1. VZnHgGa [Pmmm]: PET-OMat-S (machine-learned potential) average volume per atom 16.3 Å³/atom
2. orthorhombic MoRh2Pt [Pmm2, no. 25]: DFT (r2SCAN) maximum distance from Mo to its first-shell neighbors 2.789 Å